crystal & space group & system & theory & theoretical E$_{P}$ at the smallest direct gap [eV] \\
\hline
Tl$_{2}$Ge$_{2}$S$_{5}$ & No. 15 & gap: HSE06, wavelength: 589, thickness: 500 & r²SCAN & 0.06 \\
Tl$_{2}$TeO$_{6}$ & No. 150 & gap: HSE06, wavelength: 589, thickness: 500 & r2SCAN+rVV10 & 0.00 \\
ThNI & P4/nmm & gap: G0W0, wavelength: 589, thickness: 500 & r²SCAN & 0.00 \\
MgB$_{4}$O$_{7}$ (magnesium tetraborate) & No. 178 & gap: HSE06, wavelength: 150, thickness: 500 & r2SCAN+rVV10 & 0.00 \\
chalcopyrite lithium indium selenide & No. 122 & gap: G0W0, wavelength: 589, thickness: 500 & r²SCAN & 2.67 \\